Simulation summary

With r2SCAN+rVV10, we obtain for Cu(100) with adsorbed NF3 and no other surface species or termination layer (molecular adsorbate, areal density 0.99 nm⁻²) (remark: at best metastable, as a reacted form is lower in r2SCAN+rVV10) a shortest bond from adsorbate N to surface Cu of 2.38 Å and a largest change in F-N bond length on adsorption of -0.003 Å.